Computed values

HfCrNSe₂ (P1̄) was studied in r2SCAN+rVV10, where its density equals 7.77 g/cm3, its decomposition energy (negative if stable) equals 27 meV atom⁻¹ and its atomization energy per atom equals 5.49 eV atom⁻¹.
lanthanum chromium oxide (La₂Cr₂O₅) (P4₂/m) was studied in r2SCAN+U, where its density equals 6.10 g/cm3 and its decomposition energy (negative if stable) equals 139 meV atom⁻¹.
SrCr₃Ga₅ intermetallic (P4/nmm) was studied in r²SCAN, where its density equals 6.10 g/cm3, its decomposition energy (negative if stable) equals 94 meV atom⁻¹, its atomization energy per atom equals 3.14 eV atom⁻¹ and its density of states at the Fermi level equals 0.34 per eV per atom.
filled skutterudite Fe₄CaAs₁₂ was studied in r²SCAN, where its density equals 6.73 g/cm3, its decomposition energy (negative if stable) equals 7 meV atom⁻¹ and its density of states at the Fermi level equals 0.18 per eV per atom.
scandium vanadium nitride (ScVN₂) (Fd3̄m) was studied in r²SCAN, where its density equals 5.12 g/cm3 and its decomposition energy (negative if stable) equals 54 meV atom⁻¹.
Within r²SCAN, BaHg₂As₂O₈ (C2/m) is found to have a density of 6.26 g/cm3, a decomposition energy (negative if stable) of 25 meV atom⁻¹ and an atomization energy per atom of 3.86 eV atom⁻¹.
Sb₂As₂Se₃ (R3̄m) was studied in optB86b-vdW, where its density equals 5.92 g/cm3, its decomposition energy (negative if stable) equals 30 meV atom⁻¹ and its density of states at the Fermi level equals 0.06 per eV per atom.
Within r²SCAN, PdLa₂SiO₆ (P2₁/c) is found to have a density of 5.91 g/cm3, a decomposition energy (negative if stable) of 70 meV atom⁻¹ and an atomization energy per atom of 6.30 eV atom⁻¹.
ZrScMgYO₆ (R3) was studied in r²SCAN, where its density equals 4.66 g/cm3 and its atomization energy per atom equals 6.85 eV atom⁻¹.
magnesium nickel phosphide (MgNi₃P₂) (C2/m) was studied in r²SCAN, where its density equals 5.83 g/cm3, its decomposition energy (negative if stable) equals -1 meV atom⁻¹, its atomization energy per atom equals 4.35 eV atom⁻¹ and its density of states at the Fermi level equals 0.43 per eV per atom.
CaBi(AsO4)Cl2 (P-1) was studied in r2SCAN+rVV10, where its density equals 4.51 g/cm3, its decomposition energy (negative if stable) equals 67 meV atom⁻¹ and its atomization energy per atom equals 4.33 eV atom⁻¹.
Within r²SCAN, lithium aluminum titanium oxide (LiAlTiO₄) (Imma) is found to have a density of 3.55 g/cm3, a decomposition energy (negative if stable) of 40 meV atom⁻¹ and an atomization energy per atom of 6.12 eV atom⁻¹.
Within r²SCAN, Zn₇Mn₂Mg₂LiK₃P₈Te (Cm) is found to have a density of 3.61 g/cm3, a decomposition energy (negative if stable) of 45 meV atom⁻¹ and an atomization energy per atom of 2.81 eV atom⁻¹.
Within r²SCAN, cesium aluminum iodide (CsAl₂I₇) (Pnma) is found to have a density of 3.87 g/cm3, a decomposition energy (negative if stable) of 28 meV atom⁻¹ and an atomization energy per atom of 2.67 eV atom⁻¹.
Within r2SCAN+rVV10, silver cadmium zinc sulfide (Ag₂₂Cd₁₄Zn₈S₉) (Amm2) is found to have a density of 7.99 g/cm3, a decomposition energy (negative if stable) of 49 meV atom⁻¹, an atomization energy per atom of 2.76 eV atom⁻¹ and a density of states at the Fermi level of 0.17 per eV per atom.
Within r²SCAN, yttrium molybdenum oxide (YMo₃O₆) (C2/m) is found to have a density of 6.58 g/cm3, a decomposition energy (negative if stable) of 175 meV atom⁻¹, an atomization energy per atom of 6.06 eV atom⁻¹ and a density of states at the Fermi level of 0.38 per eV per atom.
TaV₃Ru₄ intermetallic (Im3̄m) was studied in r²SCAN, where its density equals 10.83 g/cm3, its decomposition energy (negative if stable) equals 64 meV atom⁻¹, its atomization energy per atom equals 6.21 eV atom⁻¹ and its density of states at the Fermi level equals 1.02 per eV per atom.
cobalt hafnium oxide (CoHfO₃) (Pnma) was studied in r2SCAN+U, where its density equals 8.25 g/cm3 and its decomposition energy (negative if stable) equals 18 meV atom⁻¹.
CuFeB₂O₆ (R3̄) was studied in r2SCAN+U, where its density equals 4.50 g/cm3 and its decomposition energy (negative if stable) equals 81 meV atom⁻¹.
Pd₉Pb intermetallic (Cmmm) was studied in r²SCAN, where its density equals 12.33 g/cm3, its decomposition energy (negative if stable) equals 18 meV atom⁻¹, its atomization energy per atom equals 4.08 eV atom⁻¹ and its density of states at the Fermi level equals 1.09 per eV per atom.
cobalt gallium fluoride (Co₂GaF₇) (P2₁/c) was studied in r2SCAN+U, where its density equals 4.63 g/cm3 and its decomposition energy (negative if stable) equals 27 meV atom⁻¹.
Within r2SCAN+U, molybdenum oxide (Mo₃O₅) (P3̄) is found to have a density of 6.53 g/cm3 and a decomposition energy (negative if stable) of 49 meV atom⁻¹.
Within r²SCAN, Y5Ge (Pnma) is found to have a density of 4.66 g/cm3, an atomization energy per atom of 4.43 eV atom⁻¹ and a density of states at the Fermi level of 0.702 per eV per atom.
La2PdAg2Bi4 (P4/nmm) was studied in r2SCAN+rVV10, where its density equals 10.04 g/cm3, its decomposition energy (negative if stable) equals 20 meV atom⁻¹, its atomization energy per atom equals 3.93 eV atom⁻¹ and its density of states at the Fermi level equals 0.46 per eV per atom.